Simulation summary

formula; symmetry; system; functional; volume [Å³ per atom]
ordered Sc0.25Al0.75N; P3m1, No. 156; at 16 GPa; PBEsol; 10.5